| Formula | System | Method | Remark | Result |
|---|---|---|---|---|
| amorphous In-Ga mixed oxide with a molar In-to-Ga ratio of 1:5 | Ga atom (bonded to 4 O; 3.91 Å from the defect) at interstitial H (charge -1; as H on metal; nearest metals Ga at 1.5 Å, Ga at 2.3 Å, Ga at 2.9 Å, Ga at 3.3 Å and In at 3.4 Å) | LAK on r2SCAN geometries | such values missed their lab check; a learned potential made the glass; usually not the lowest form at this charge; the sign means little, as η is near 1 | C_Q(⁷¹Ga) -17.3 MHz |
| XeF2-adsorbed hydroxylated m-HfO2 (001) surface, 7.6 bridging OH groups/nm² | intact molecule, surface coverage 0.95 nm^-2 | HSE06-D3//r2SCAN+rVV10 | not checked against measurements; at best metastable, as a reacted form is lower in r2SCAN+rVV10 | adsorption energy E_ads (negative = exothermic) -0.72 eV |
| polar Pca2₁ phase of ZrO2 with 3.12 cat.% Ba and 3.12 cat.% Mo | stress-free, Zr30BaMoO64 SQS supercell, one configuration | DFT (PBEsol) | not checked against measurements | lattice parameter a 5.281 angstrom; cell parameter b 5.074 angstrom; c-axis lattice constant 5.099 angstrom |
| gaseous NO3 | name: the neutral radical of the nitrato ligand | binary-encounter-Bethe (BEB) theory on G0W0 levels//ωB97X-D3(BJ) | not checked against measurements | electron-impact TICS at 200 eV 5.14 Å²; electron-impact TICS at 500 eV 3.32 Å²; electron-impact TICS at 1000 eV 2.09 Å² |